First-principles data

We ran r²SCAN+rVV10 on rhombohedral BaSrPI (R3m) and found that its theoretical least direct gap with spin-orbit coupling is 1.66 eV.

We ran r²SCAN+rVV10 on monoclinic lanthanum tin iodide (La2SnI8) (C2/m) and found that its theoretical least direct gap with spin-orbit coupling is 1.98 eV.

We ran r²SCAN+rVV10 on KTaS4 (C2/c) and found that its theoretical least direct gap with spin-orbit coupling is 1.32 eV.

When C18H12N2O2Pt (P21/c) is calculated with r²SCAN+rVV10, the theoretical least direct gap with spin-orbit coupling is 1.64 eV.

When cubic barium gold scandium oxide (Ba2AuScO6) (Fm-3m) is calculated with r2SCAN, the theoretical least direct gap with spin-orbit coupling is 1.66 eV.

When trigonal Hg3SiSe2F6 (P-3m1) is calculated with r²SCAN+rVV10, the theoretical least direct gap with spin-orbit coupling is 3.42 eV.

When orthorhombic BeIBr (Ima2) is calculated with r²SCAN+rVV10, the theoretical least direct gap with spin-orbit coupling is 4.74 eV.

When orthorhombic lead gallium bromide (PbGa2Br4) (Cmmm) is calculated with r²SCAN+rVV10, the theoretical least direct gap with spin-orbit coupling is 1.15 eV.

We ran r²SCAN+rVV10 on monoclinic HgTeCl (C2/m) and found that its theoretical least direct gap with spin-orbit coupling is 1.10 eV.

When monoclinic ordered Cs0.5K0.5TlF2 (P2/m) is calculated with r2SCAN, the theoretical least direct gap with spin-orbit coupling is 3.13 eV.

We ran r²SCAN+rVV10 on tetragonal mercury indium aluminum telluride (HgInAlTe4) (I-4) and found that its theoretical least direct gap with spin-orbit coupling is 1.16 eV.

When tetragonal BaAgTeCl (P4/nmm) is calculated with r²SCAN+rVV10, the theoretical least direct gap with spin-orbit coupling is 1.49 eV.

When monoclinic cesium thallium protactinium bromide (CsTl2PaBr8) (P2/m) is calculated with r²SCAN+rVV10, the theoretical least direct gap with spin-orbit coupling is 1.06 eV.

We ran r²SCAN+rVV10 on monoclinic C6H13HgNO2Se (P2_1) and found that its theoretical least direct gap with spin-orbit coupling is 3.81 eV.

We ran r2SCAN on La2MoTe3O12 (Pnma) and found that its theoretical least direct gap with spin-orbit coupling is 3.97 eV.

We ran r2SCAN on Y6MgSn2S14 (P3) and found that its theoretical least direct gap with spin-orbit coupling is 2.25 eV.